[a mean-field microkinetic model on r2SCAN+rVV10//rev-vdW-DF2 (worse than guessing on published processes)] thermal ALD of molybdenum films on Mo(110) from MoO2Cl2, with CH3CH2OH as the second reactant, doses: 10 Pa for 2 s then 100 Pa for 10 s, with 5 s purges (remark: this model missed its lab check; saturation is unsure, as dense layers rebuild the surface; no growth of Mo, with solid MoO2 favoured; that may be false, as this functional puts deposition too far uphill): net Mo GPC at 300 °C = 0.00 atoms/nm², net Mo GPC at 400 °C = 0.00 atoms/nm²
[a mean-field microkinetic model on RPBE//rev-vdW-DF2 (worse than guessing on published processes)] thermal-mode ALD of Mo3Si, step 1 Mo(PF3)6, step 2 SiH2Cl2, on the Si-terminated Mo3Si(110) growth surface, doses: 10 Pa for 2 s then 100 Pa for 10 s, with 5 s purges (remark: this model missed its lab check; no growth of Mo3Si; that may be false, as this functional puts deposition too far uphill): net Mo GPC at 400 °C = 0.00 atoms/nm², net Si GPC at 400 °C = 0.00 atoms/nm²